First-principles data

Experimentally, unstrained MnNi3 (ordered fcc, Pm-3m) has a band gap of 0 eV (metallic, no gap). At the DFT (PBEsol) level, L12 MnNi3 (Pm-3m) (-0.5% biaxial strain in the (111) plane) shows a computed Eg of 0.00 eV.

At the DFT (PBEsol) level, high quartz (silicon dioxide) (biaxial ε∥ = +0.8%, (0001) plane) shows an energy relative to the unstrained structure of 0.709 meV atom⁻¹ and a half-trace of the in-plane stress tensor (compression negative) of 1.145 GPa.

According to r2SCAN meta-GGA, HfZn₂GeO₆ (#146) has a computed Eg of 3.78 eV.

At the LAK level, TaVSr₂O₆ (#123) shows a N(E) within ~0.2 eV of EF of 0.113 states/eV per atom, a DOS spin polarization near EF of 100 % and a largest single-site spin moment (m_max) of 1.794 μB.

According to rev-vdW-DF2, ZrMoS4 (P-6m2) (+3% biaxial strain in the (0001) plane, other dimensions held) has a computed Eg of 0.00 eV.

According to PBE+D3(BJ), cadmium(II) chloride (#166) (+4.5% shear, axes [0001] and [11̄00]) has a mean NN distance of 2.648 Å, a minimum distance from Cd to its nearest neighbors of 2.648 Å and a distance from Cd to its farthest first-shell neighbor of 2.658 Å.

According to PBE+D3(BJ), CdHgSe2 (P4/mmm) (started as P4/mmm) has a N(E) within ~0.2 eV of EF of 0.346 states/eV per atom and an average vF of 5.708 10⁵ m/s.

At the DFT (PBE) level, HfTi2VS8 (Pmmm) (+1% biaxial strain in the (100) plane) (remark: doubtful: the average over energy may be far from the value at the Fermi level itself, and can even change the other way) shows a N(E) within ~0.4 eV of EF of 0.374 states/eV per atom and a DOS spin polarization near EF of 53.15 %.